First-principles data

formula & symmetry & system & method & nearest F–Co separation [angstrom] & distance from F to the nearest ideal Co lattice site (vacant) [angstrom] \\
\hline
Co & P63/mmc & F trapped at a vacancy, ferromagnetic, F next to 9 Co & RPBE & 2.16 & 0.53 \\